Simulation summary

At the BEEF-vdW on rescaled rev-vdW-DF2 geometries level, Al in place of one W atom in the top plane of the W(110) surface (remark: the same calculation in rev-vdW-DF2 missed its lab check on pure metals) shows an energy to replace one tungsten atom with aluminum using the elemental solids as reservoirs of -1.01 eV and a ΔE_seg (this site minus the equivalent site at 4.4 Å depth) of -1.09 eV.

At the BEEF-vdW on rescaled rev-vdW-DF2 geometries level, Al/Ni-terminated NiAl(110) with one Ni atom 0.2 Å below the surface replaced by Ir (remark: the same calculation in rev-vdW-DF2 missed its lab check on pure metals) shows an incorporation energy of Ir in place of Ni with respect to crystalline Ir and ferromagnetic crystalline Ni of -0.58 eV and a ΔE_seg (this site minus the equivalent site at 4.2 Å depth) of -0.17 eV.

At the RPBE on rescaled rev-vdW-DF2 geometries level, As in place of one Si atom 2.3 Å below the Mo/Si-terminated tetragonal MoSi2(110) surface (remark: the same calculation in rev-vdW-DF2 missed its lab check on pure metals) shows a ΔE for host + AsH3(g) → host with As in place of one Si + 3/2 H2(g) + Si(s) of 0.48 eV and a ΔE_seg (this site minus the equivalent site at 4.5 Å depth) of -0.03 eV.

According to PBEsol on r2SCAN geometries, Ru-site W in amorphous Ru80P20 (mean across local environments, one per site) (remark: not checked against measurements; a learned potential made the glass) has a substitution energy relative to bulk W and bulk Ru of -0.43 eV.